DFT results

formula  symmetry  method  result
TiF4  P1  r2SCAN+U+rVV10  calculated least direct gap 4.78 eV
CaSc2O4  Pnma  DFT (r2SCAN)  net magnetic moment 0.00 μB/atom